First-principles data

Crystal, Symmetry, System, Functional, Remark, Result
barium manganese fluoride (BaMnF4), Cmc2_1, "substitutional iron impurity at the manganese site, 1 out of 4", HISS, not the ground state, calculated widest gap in the density of states around E_F 5.019 eV; calculated occupied-unoccupied gap 5.019 eV; net spin magnetic moment per cell 19 μB; maximum local spin moment 4.441 μB
Ca8Mg3Zn3, Amm2, -, DFT (PBEsol), -, DOS near E_F (about ±0.4 eV) 0.750 states/eV per atom; mixing energy relative to Ca4Mg3 and Ca4Zn3 in the I4/mmm structure -5.554 meV atom⁻¹
Ag3Ca4Cd, Im-3m, -, PET-OMat-S (machine-learned potential), -, mean atomic volume 26.6 Å3/atom
Cr3Si-type Nb3Si, -, "substitutional tin impurity at the niobium site, 1 out of 24", BEEF-vdW, doubtful: it includes the strain energy of another functional's geometry, substitution energy 0.65 eV
LuAP (LuAlO3), Pnma, -, r2SCAN meta-GGA, -, mean atomic volume 9.9 Å3/atom
U3Si, I4/mcm, "(101) surface, 7.3 Å film", r2SCAN meta-GGA, -, DOS near E_F (about ±0.2 eV) 2.467 states/eV per atom
NbAu2Ag, P4/mmm, -, DFT (PBEsol), -, θ_D from elastic constants 242.5 K
Ag2Al2S3Se, C2, "substitutional cadmium impurity at the silver site, 1 out of 8", WC, -, calculated widest gap in the density of states around E_F 1.498 eV; calculated occupied-unoccupied gap 0.000 eV
Ge2ZrF8, C2/m, "sheet, 2 layers", r2SCAN+rVV10, doubtful, m_h* (harmonic average over directions) 1.610 m0
(001) BiPdTe surface, P2_13, film 10.0 angstroms in thickness, r2SCAN+SOC, -, DOS near E_F (about ±0.2 eV) 0.451 states/eV per atom
(110) Ca4FeO5 surface, I4/m, film 10.4 angstroms in thickness, TASK, -, calculated band gap 0.00 eV
HfZr5Ru4, P4/mmm, "(110) surface, 9.1 Å film", HSE06 hybrid DFT, -, calculated band gap 0.00 eV
(100) GeSi5 surface, Pmn2_1, "slab thickness 7.7 Å, H-passivated", MS0, doubtful: it includes the strain energy of another functional's geometry, excess energy per unit surface area vs. the bulk and free H2 molecules -0.039 J/m2
MgRh3In2, P-3m1, "(10-10) surface, 15.5 Å film", r2SCAN+D3(BJ)-ATM, -, calculated band gap 0.00 eV
(10-11) CuGaSn surface, R-3m, film 11.0 angstroms in thickness, HISS, doubtful: it includes the strain energy of another functional's geometry, surface energy 0.81 J/m2
As2BiK4Mg4Sb, I4mm, -, PET-OMat-S (machine-learned potential), -, shear modulus (VRH average) 14.95 GPa; Young's modulus (Voigt–Reuss–Hill average) 36.74 GPa; highest Gamma-point phonon wavenumber of the calculated cell 281.3 cm-1; mixing energy relative to K2Mg2AsBi and K2Mg2AsSb in the P4mm structure 0.439 meV atom⁻¹; ν_VRH 0.229; polycrystalline longitudinal sound velocity 3.578 km s⁻¹
Ni3Pd, R-3m, -, PBEsol+DMFT, -, maximum long-time d-shell magnetic moment in the paramagnetic phase 0.449 μB; maximum instantaneous local moment of a d shell 1.054 μB; QP mass enhancement 2.603
C2N3Nb3V2, P3m1, "substitutional zirconium impurity at the niobium site (site 1 of 3), 1 out of 12", r2SCAN+SOC, -, DOS near E_F (about ±0.4 eV) 0.523 states/eV per atom
La2BiO2, I4/mmm, "Fe substituting for Bi, 20% Fe", r2SCAN meta-GGA, doubtful: two programs disagree under PBEsol, DOS near E_F (about ±0.4 eV) 0.184 states/eV per atom; spin polarisation in the vicinity of the Fermi level -12.57 %
NTiZr5, Cm, -, BEEF-vdW, -, formation energy per atom -0.48 eV/atom
TiZnGa, P-6m2, -, DFT (PBEsol), without LO-TO splitting, ω_max(Γ) 266 cm-1
CuNiRuTa, Pmmm, -, vdW-DF-cx, -, DOS near E_F (about ±0.4 eV) 0.351 states/eV per atom
BaPt2Sn6Sr, Amm2, -, r2SCAN meta-GGA, -, DOS near E_F (about ±0.4 eV) 0.351 states/eV per atom; shear modulus (VRH average) 24.95 GPa; Young's modulus (Voigt–Reuss–Hill average) 66.82 GPa; mixing energy relative to BaPtSn3 and SrPtSn3 in the I4mm structure 0.827 meV atom⁻¹; ν_VRH 0.339; polycrystalline longitudinal sound velocity 3.525 km s⁻¹
CNSi2Ti4, P-3m1, "neutral vacant titanium site (next to 3 N), vs. pure elements, 32 atoms/cell", vdW-DF-cx, doubtful: it includes the strain energy of another functional's geometry, ΔE_f 3.55 eV